Computed values

tetragonal CoPdNi(110) [No. 107] (3.7 Å thick layer) was studied in PBE, where its electronic density of states near the Fermi level (within about 0.2 eV) equals 1.343 states/eV per atom, its spin polarization near EF equals -74.16 % and its highest spin magnetic moment among all atomic sites equals 2.005 μ_B.
Within LDA, a (001)-oriented slab of PdAu (film thickness ~12 Å, {111}-oriented with respect to the parent cubic axes, Pt in place of the outermost Pd) is found to have an electronic density of states near the Fermi level (within about 0.2 eV) of 0.885 states/eV per atom.
Within rev-vdW-DF2, the (110) surface of GaSnTe2 [P4/mmm] (12.2 Å film) is found to have an electronic density of states near the Fermi level (within about 0.2 eV) of 0.475 states/eV per atom.
Within PBE, the (110) surface of IrMoO5 [Amm2] (4.1 Å film) (remark: doubtful) is found to have an electronic density of states near the Fermi level (within about 0.2 eV) of 0.162 states/eV per atom.
Within revPBE, orthorhombic Rh2Sn(010) [No. 62] (8.4 Å thick layer) is found to have an electronic density of states near the Fermi level (within about 0.2 eV) of 0.877 states/eV per atom.
Within PW91, orthorhombic TiMn2Sn(100) [No. 40] (8.8 Å thick layer) (remark: doubtful) is found to have an electronic density of states near the Fermi level (within about 0.2 eV) of 1.008 states/eV per atom, a spin polarization near EF of -14.69 % and a highest spin magnetic moment among all atomic sites of 2.799 μ_B.
rhombohedral HfTaC2(11-20) [No. 166] (9.7 Å thick layer) was studied in r2SCAN+SOC, where its electronic density of states near the Fermi level (within about 0.2 eV) equals 0.357 states/eV per atom.
Within PBEsol, the (001) surface of bcc Fe [Im-3m] (11.3 Å film) is found to have an electronic density of states near the Fermi level (within about 0.2 eV) of 1.212 states/eV per atom, a spin polarization near EF of -7.09 % and a highest spin magnetic moment among all atomic sites of 2.951 μ_B.
orthorhombic W2GeSi3(010) [No. 38] (9.2 Å thick layer) was studied in PW91, where its electronic density of states near the Fermi level (within about 0.2 eV) equals 0.546 states/eV per atom.
Within PBE, orthorhombic ZrNiSi2 [No. 31] is found to have an electronic density of states near the Fermi level (within about 0.2 eV) of 0.283 states/eV per atom.
The (100) surface of TiIrO4 [Cmmm] (9.6 Å film) was studied in PBEsol, where its electronic density of states near the Fermi level (within about 0.2 eV) equals 0.638 states/eV per atom.
Within PBEsol, orthorhombic Fe3Co(010) [No. 65] (6.0 Å thick layer) is found to have an electronic density of states near the Fermi level (within about 0.2 eV) of 0.937 states/eV per atom, a spin polarization near EF of -57.45 % and a highest spin magnetic moment among all atomic sites of 2.739 μ_B.
FePt2Ni4 [R-3m] was studied in PBE, where its electronic density of states near the Fermi level (within about 0.2 eV) equals 1.362 states/eV per atom, its spin polarization near EF equals -71.54 % and its highest spin magnetic moment among all atomic sites equals 2.906 μ_B.
Within PBE, the (010) surface of Ga [Cmce] (15.3 Å film) is found to have an electronic density of states near the Fermi level (within about 0.2 eV) of 0.475 states/eV per atom.
hexagonal Mn3Sn(0001) [No. 194] (8.5 Å thick layer) was studied in LDA, where its electronic density of states near the Fermi level (within about 0.2 eV) equals 1.497 states/eV per atom, its spin polarization near EF equals 22.07 % and its highest spin magnetic moment among all atomic sites equals 2.316 μ_B.
rhombohedral PdHfO3 [No. 148] was studied in r2SCAN (remark: doubtful: the cell's symmetry or starting geometry may have kept it from a lower structure), where its electronic density of states near the Fermi level (within about 0.2 eV) equals 1.104 states/eV per atom.
Within LDA (VWN), rock salt YS(001) (13.8 Å thick layer) is found to have an electronic density of states near the Fermi level (within about 0.2 eV) of 0.417 states/eV per atom.
orthorhombic WIrO4(010) [No. 65] (6.8 Å thick layer) was studied in PBE, where its electronic density of states near the Fermi level (within about 0.2 eV) equals 0.873 states/eV per atom.
Within LDA, orthorhombic CoNiB2 [No. 38] is found to have an electronic density of states near the Fermi level (within about 0.2 eV) of 0.532 states/eV per atom and an average Fermi velocity of 3.188 10⁵ m/s.
Within optB88-vdW, a 2D sheet of monoclinic TiSnS2Se2 [No. 12] (2L) is found to have an electronic density of states near the Fermi level (within about 0.2 eV) of 0.246 states/eV per atom.
cubic Fe3Si(111) [No. 221] (8.3 Å thick layer) was studied in PBE, where its electronic density of states near the Fermi level (within about 0.2 eV) equals 0.667 states/eV per atom, its spin polarization near EF equals -46.88 % and its highest spin magnetic moment among all atomic sites equals 2.278 μ_B.
cubic FeCo3(111) [No. 221] (8.0 Å thick layer) was studied in vdW-DF-cx, where its electronic density of states near the Fermi level (within about 0.2 eV) equals 1.062 states/eV per atom, its spin polarization near EF equals -67.51 % and its highest spin magnetic moment among all atomic sites equals 2.767 μ_B.
Within PBE+D3(BJ), a sheet of Ta2SSe3 [Pm] (1 layer) is found to have an electronic density of states near the Fermi level (within about 0.2 eV) of 0.722 states/eV per atom.
Within optB88-vdW, the (10-10) surface of NiAs-type MoN [P63/mmc] (10.0 Å film) is found to have an electronic density of states near the Fermi level (within about 0.2 eV) of 0.746 states/eV per atom.